DFT results

B1 N1 Ni1 Y1 (space group #129) was studied in DFT-PBE, where its magnetic moment equals 0.00 μB per atom.

antiperovskite La3AlN (space group Pm-3m) was studied in r2SCAN+rVV10, where its magnetic moment equals 0.00 μB per atom.

Within r2SCAN+U, F6 K1 Mg2 Na1 (space group #225) is found to have a magnetic moment of 0.00 μB per atom.

Within DFT-r2SCAN, Mn2 Pd1 Rh1 Te2 (space group #115) is found to have a magnetic moment of 1.51 μB per atom.

Within DFT-PBE, B1 F4 Na1 (space group #88) is found to have a magnetic moment of 0.00 μB per atom.

C8 Nb9 S2 (space group #187) was studied in DFT-PBE, where its magnetic moment equals 0.00 μB per atom.

Ag2 Te2 Zn1 (space group #137) was studied in DFT-r2SCAN, where its magnetic moment equals 0.00 μB per atom.

Al3 F1 O4 (space group #147) was studied in r2SCAN+rVV10, where its magnetic moment equals 0.00 μB per atom.

Within vdW-DF3-opt2, In1 Se1 (space group #12) is found to have a magnetic moment of 0.00 μB per atom.

Within r2SCAN+rVV10, La2GdO4Cl (space group P4/mmm) is found to have a magnetic moment of 0.00 μB per atom.

CuHgSi3As5 (space group P1) was studied in DFT-r2SCAN, where its magnetic moment equals 0.00 μB per atom.

Within r2SCAN+rVV10, Ba1 Po4 Sn1 Tl4 (space group #166) is found to have a magnetic moment of 0.00 μB per atom.